Simulation summary

According to r2SCAN+U, with Eu²⁺ and U = 5 eV, EuS3 (space group No. 41) has a position of the lowest empty 4f level by r2SCAN+U of 9.2 eV and a position of the highest filled 4f level by r2SCAN+U of -1.1 eV.

According to r2SCAN+U, with Eu²⁺ and U = 5 eV, Eu2SrCl6 (space group No. 164) has a position of the lowest empty 4f level by r2SCAN+U of 11.9 eV and a position of the highest filled 4f level by r2SCAN+U of 1.7 eV.

According to r2SCAN+U, with Eu²⁺ and U = 5 eV, Eu3P2O8 (space group No. 164) has a position of the lowest empty 4f level by r2SCAN+U of 12.9 eV and a position of the highest filled 4f level by r2SCAN+U of 2.4 eV.

At the r2SCAN+U, with Eu²⁺ and U = 5 eV level, PtRhEu (space group No. 74) shows a position of the lowest empty 4f level by r2SCAN+U of 8.9 eV and a position of the highest filled 4f level by r2SCAN+U of -0.9 eV.

At the r2SCAN+U, with Eu²⁺ and U = 5 eV level, ZnEuH4 (space group No. 88) shows a position of the lowest empty 4f level by r2SCAN+U of 10.8 eV and a position of the highest filled 4f level by r2SCAN+U of 0.4 eV.

At the r2SCAN+U, with Eu²⁺ and U = 5 eV level, EuSbO2I (space group Cmcm) shows a position of the lowest empty 4f level by r2SCAN+U of 11.2 eV and a position of the highest filled 4f level by r2SCAN+U of 0.6 eV.

At the r2SCAN+U, with Eu²⁺ and U = 5 eV level, Eu2CaH5Br (space group No. 160) shows a position of the lowest empty 4f level by r2SCAN+U of 8.8 eV and a position of the highest filled 4f level by r2SCAN+U of -1.5 eV.

At the r2SCAN+U, with Eu²⁺ and U = 5 eV level, EuPO3 (space group No. 14) shows a position of the lowest empty 4f level by r2SCAN+U of 12.4 eV and a position of the highest filled 4f level by r2SCAN+U of 1.7 eV.

According to r2SCAN+U, with Eu²⁺ and U = 5 eV, EuCO3 (space group Pnma) has a position of the lowest empty 4f level by r2SCAN+U of 13.0 eV and a position of the highest filled 4f level by r2SCAN+U of 2.3 eV.

At the r2SCAN+U, with Eu²⁺ and U = 5 eV level, CaEuZr2O6 (space group Pmn21) shows a position of the lowest empty 4f level by r2SCAN+U of 13.2 eV and a position of the highest filled 4f level by r2SCAN+U of 2.5 eV.

At the r2SCAN+U, with Eu²⁺ and U = 5 eV level, EuNaAsS4 (space group No. 40) shows a position of the lowest empty 4f level by r2SCAN+U of 10.8 eV and a position of the highest filled 4f level by r2SCAN+U of 0.4 eV.

At the r2SCAN+U, with Eu²⁺ and U = 5 eV level, LiEuF3 (space group Pm-3m) shows a position of the lowest empty 4f level by r2SCAN+U of 14.7 eV and a position of the highest filled 4f level by r2SCAN+U of 3.7 eV.

At the r2SCAN+U, with Eu²⁺ and U = 5 eV level, EuO (space group No. 225) shows a position of the lowest empty 4f level by r2SCAN+U of 12.5 eV and a position of the highest filled 4f level by r2SCAN+U of 2.3 eV.

According to r2SCAN+U, with Eu²⁺ and U = 5 eV, Eu2SiO4 (space group No. 40) has a position of the lowest empty 4f level by r2SCAN+U of 12.5 eV and a position of the highest filled 4f level by r2SCAN+U of 2.3 eV.

According to r2SCAN+U, with Eu²⁺ and U = 5 eV, EuSO4 (space group I-42m) has a position of the lowest empty 4f level by r2SCAN+U of 13.5 eV and a position of the highest filled 4f level by r2SCAN+U of 2.6 eV.

According to r2SCAN+U, with Eu²⁺ and U = 5 eV, EuSeO3 (space group No. 2) has a position of the lowest empty 4f level by r2SCAN+U of 12.9 eV and a position of the highest filled 4f level by r2SCAN+U of 2.2 eV.